Computed values

At the HSE06 on r2SCAN geometries level, an In atom (bonded to 7 O; to 6 O without the defect; 2.63 Å from the defect) at interstitial H (charge -1; as a hydroxyl; nearest metals Ga at 2.5 Å, Ga at 2.6 Å, Ga at 2.6 Å, Ga at 2.6 Å and In at 2.6 Å) in amorphous 1:2:1 indium-gallium-zinc oxide (remark: such values missed their lab check, which had only other elements; a learned potential made the glass; metals trap two of the electrons, and in HSE06 such forms are almost never as stable as charge +1) shows a quadrupole coupling constant C_Q of ¹¹⁵In of 248 MHz.
According to LAK on r2SCAN geometries, an In atom (bonded to 6 O; 3.70 Å from the defect) at an O vacancy (charge +2; the missing O was bonded to 2 In, 1 Ga and 1 Zn; nearest metals Zn at 2.1 Å, In at 2.5 Å, In at 2.5 Å, Ga at 2.7 Å and In at 3.5 Å) in amorphous In-Ga-Zn oxide (In:Ga:Zn = 3:1:1) (remark: such values missed their lab check, which had only other elements; a learned potential made the glass; includes a lasting rearrangement of the glass) has a quadrupole coupling constant C_Q of ¹¹⁵In of -160 MHz.
At the r2SCAN with semicore states level, an In atom (bonded to 5 O at 2.11 to 2.18 Å) in amorphous 2:2:1 indium-gallium-zinc oxide (melt-quench model no. 2, without defects) (remark: such values missed their lab check, which had only other elements; a learned potential made the glass) shows a quadrupole coupling constant C_Q of ¹¹⁵In of 147 MHz.
According to r2SCAN with semicore states, an In atom (bonded to 5 O at 2.07 to 2.34 Å) in glassy InGaZnO4 (melt-quench model no. 8, without defects) (remark: such values missed their lab check, which had only other elements; a learned potential made the glass) has a quadrupole coupling constant C_Q of ¹¹⁵In of 275 MHz.
At the HSE06 on r2SCAN geometries level, an In atom (neighbours O at 2.13, 2.17, 2.21, 2.22, 2.23 and 2.25 Å; nearest metal Zn at 3.07 Å; 2.38 Å from the defect) at interstitial H (charge +1; as a hydroxyl; nearest metals In at 2.4 Å, In at 2.6 Å, In at 2.7 Å, Zn at 2.7 Å and In at 3.1 Å) in amorphous 4:1:1 indium-gallium-zinc oxide (remark: such values missed their lab check, which had only other elements; a learned potential made the glass) shows a quadrupole coupling constant C_Q of ¹¹⁵In of 204 MHz and a quadrupolar asymmetry parameter ηQ of 0.65.
According to LAK on r2SCAN geometries, an In atom (bonded to 6 O at 2.11 to 2.36 Å) in glassy In2O3 (melt-quench model no. 2, without defects) (remark: such values missed their lab check, which had only other elements; a learned potential made the glass) has a quadrupole coupling constant C_Q of ¹¹⁵In of -144 MHz.
At the LAK on r2SCAN geometries level, an In atom (bonded to 5 O; to 6 O without the defect; 3.76 Å from the defect) at an O vacancy (charge 0; the missing O was bonded to 1 In, 1 Ga and 2 Zn; nearest metals Zn at 1.7 Å, In at 1.7 Å, Ga at 2.0 Å, Zn at 2.4 Å and Zn at 3.5 Å) in amorphous 2:1:3 indium-gallium-zinc oxide (remark: such values missed their lab check, which had only other elements; a learned potential made the glass; it may ionize in a larger cell; includes a lasting rearrangement of the glass) shows a quadrupole coupling constant C_Q of ¹¹⁵In of 143 MHz.
According to HSE06 on r2SCAN geometries, an In atom (bonded to 6 O; 3.89 Å from the defect) at an O vacancy holding two H (charge 0; as two H on metals; the missing O was bonded to 3 In; nearest metals In at 1.7 Å, In at 2.3 Å, In at 2.3 Å, In at 3.1 Å and In at 3.6 Å) in amorphous In-Ga-Zn oxide (In:Ga:Zn = 10:1:1) (remark: such values missed their lab check, which had only other elements; a learned potential made the glass) has a quadrupole coupling constant C_Q of ¹¹⁵In of 212 MHz.